Calculated properties

- Bi<sub>3</sub>LaS<sub>6</sub> (space group #11): r2SCAN+rVV10 electron effective mass m* 1.00 m_0
- HfPd<sub>4</sub>Sb<sub>4</sub>Zr<sub>2</sub> (space group #121): r2SCAN electron effective mass m* 0.40 m_0
- Cl<sub>8</sub>FrGa<sub>3</sub> (space group #12): r2SCAN+rVV10 electron effective mass m* 1.90 m_0
- Cl<sub>6</sub>CsIn<sub>2</sub>Ti (space group #12): r2SCAN+U+rVV10 electron effective mass m* 23.00 m_0
- sodium niobate (space group #31): r2SCAN electron effective mass m* 0.71 m_0
- PbHgPuBr6 (space group P312): r2SCAN+rVV10 electron effective mass m* 1.90 m_0
- AlBa<sub>2</sub>BiO<sub>6</sub> (space group #225): r2SCAN electron effective mass m* 0.15 m_0
- ordered Mg<sub>0.5</sub>Zn<sub>0.5</sub>Te (space group #115): r2SCAN+rVV10 electron effective mass m* 0.18 m_0
- C<sub>16</sub>H<sub>12</sub>N<sub>2</sub>O<sub>2</sub> (space group #2): r2SCAN+rVV10 electron effective mass m* 2.50 m_0
- pyrochlore scandium disilicate (space group #227): r2SCAN electron effective mass m* 4.50 m_0
- Ho5O4(TeO3)2Cl3 (space group C2/m): r2SCAN electron effective mass m* 1.20 m_0
- ordered BeI<sub>1.5</sub>Cl<sub>0.5</sub> (space group #8): r2SCAN+rVV10 electron effective mass m* 0.90 m_0
- F<sub>5</sub>FrPd (space group #74): r2SCAN electron effective mass m* 1.50 m_0
- BiCaHgNa (space group #216): r2SCAN+rVV10 electron effective mass m* 0.17 m_0
- Br<sub>2</sub>FLa<sub>2</sub>N (space group #72): r2SCAN electron effective mass m* 0.71 m_0
- CsH<sub>5</sub>N<sub>2</sub> (space group #62): r2SCAN electron effective mass m* 0.42 m_0